DFT results

Mg3Al2P4 (C2/c) by SevenNet-0 (machine-learned potential) -> V/N 20.0 Å^3/atom
Pb2ZrO4 (No. 139), under an applied pressure of 12 GPa by hybrid DFT (HSE06) -> theoretical VBM–CBM gap 2.72 eV
CoNi2Ag3Pt6 (No. 6) by DFT (r2SCAN) -> average DOS within approximately ±0.4 eV of the Fermi level 0.761 states/eV per atom, spin polarization near EF -41.19 %, largest on-site spin moment 2.298 μ_B
Y3NiAg2 (No. 123) by AM05 -> average DOS within approximately ±0.2 eV of the Fermi level 0.794 states/eV per atom
Pt2HgSn4 (No. 166) by OFR2 -> formation energy -0.36 eV per atom
TaAs2 (No. 12) by PET-OMAD-S (machine-learned potential) -> V/N 17.7 Å^3/atom
Cd4HgO5 (C2/m) by DFT (r2SCAN) (remark: doubtful: the average over energy may be far from the value at the Fermi level itself, and can even change the other way) -> average DOS within approximately ±0.2 eV of the Fermi level 0.265 states/eV per atom
Sc4RuIr (No. 97), under an applied pressure of 4 GPa by hybrid DFT (HSE06) -> bulk modulus B0 122 GPa
CuIn4Sb4S (R3m) by DFT (r2SCAN) -> V/N 31.5 Å^3/atom
Mg2ZnSnSe4 (No. 25) by DFT-PBEsol -> formation energy -0.78 eV per atom
Hf4Fe3Pt (No. 47) by DFT-PBEsol -> formation energy -0.49 eV per atom
TaCr4Al3 (P4/mmm) by DFT (r2SCAN) -> V/N 14.3 Å^3/atom
stannite Cu2ZnSiTe4 (I-42m), +0.8% biaxial strain in the (001) plane by GLLB-SC -> theoretical lowest direct band-gap energy E_dir 0.908 eV [measured: unstrained Cu2ZnSiTe4 (stannite, I-42m): band gap 1.47 eV (300 K, direct)]
CuFe2CoNi (No. 99) by DFT (r2SCAN) (remark: doubtful: it includes the strain energy of another functional's geometry) -> formation energy 0.01 eV per atom
cubic perovskite CsPbCl3 by DFT (LDA) -> reciprocal of the direction-averaged inverse hole effective mass 0.122 mₑ
Sn4GeTe5 (No. 79) by DFT-PBEsol -> formation energy -0.24 eV per atom
IrNiSi (No. 129) by PET-OMat-S (machine-learned potential) -> VRH shear modulus G 73.99 GPa, Young's modulus (Voigt–Reuss–Hill average) 199.5 GPa, C11 255.1 GPa, C12 187.8 GPa, C13 186.8 GPa, C33 372.1 GPa
C18H10Se2 (No. 14) by HSE06+D3(BJ) -> lowest zone-center optical phonon frequency (negative if imaginary) 43.33 cm⁻¹
LaCo2Ge2 (No. 139) by DFT (r2SCAN) -> average DOS within approximately ±0.2 eV of the Fermi level 0.703 states/eV per atom
AgAlGeS4 (No. 82), under uniaxial strain of -1% in the [001] direction by TASK -> theoretical lowest direct band-gap energy E_dir 3.022 eV
Pt2ZnGe2 (No. 164), under an applied pressure of 6 GPa by r²SCAN+D3(BJ) -> theoretical VBM–CBM gap 0.00 eV
GeBiSe (No. 12), in the unit cell of GeSbSe by DFT (LDA) -> average DOS within approximately ±0.2 eV of the Fermi level 0.188 states/eV per atom
In2BrI, ultrathin sheet by DFT (r2SCAN) (remark: doubtful) -> electron affinity (EA) 4.87 eV
InBN2 (No. 156) by evGW0@r²SCAN -> theoretical VBM–CBM gap 1.87 eV
TiRh4Al5 (No. 123), -2.25% biaxial strain parallel to (001) by DFT (r2SCAN) -> V/N 13.6 Å^3/atom
ScMnGe (No. 62) by SevenNet-l3i5 (machine-learned potential) (remark: not the ground state) -> VRH shear modulus G 34.12 GPa, Young's modulus (Voigt–Reuss–Hill average) 89.21 GPa, total energy with respect to the P-62m structure 27.29 meV atom⁻¹, Voigt-Reuss-Hill Poisson ratio ν_VRH 0.307, longitudinal acoustic velocity (polycrystalline average) 4.636 km s⁻¹, polycrystalline shear wave velocity 2.446 km s⁻¹
Na2SeS (No. 186), +1.6% biaxial strain parallel to (10-10) by DFT-PBEsol -> reciprocal of the direction-averaged inverse hole effective mass 0.623 mₑ, total energy per atom referenced to zero strain 1.328 meV atom⁻¹, half-trace of the in-plane stress tensor (compression negative) 0.697 GPa
K2HfHF5 (No. 38), under an applied pressure of 16 GPa by B3PW91 -> strong optical absorption onset E_onset at 10 μm⁻¹ 7.677 eV, reflectance (589 nm) 5.494 %, refractive index at 589 nm 1.612, k (589 nm) 0.000, refractive index at 193 nm 1.768, k (193 nm) 0.000
ZnHgV2O7 (C2), C2 order with 100% unlike pairs by DFT (r2SCAN) -> median energy of optical excitations 5.944 eV
TaPt2S3Se3 (No. 8) by HSE06+D3(BJ) -> average DOS within approximately ±0.2 eV of the Fermi level 0.320 states/eV per atom
Ca2IrGaO6 (C2/m) by OFR2 -> average DOS within approximately ±0.2 eV of the Fermi level 0.475 states/eV per atom, spin polarization near EF -56.08 %, largest on-site spin moment 0.970 μ_B
PdNi (Cmcm), spins alternating (001) planes by DFT-PBEsol -> net spin moment 0.00 Bohr magnetons per atom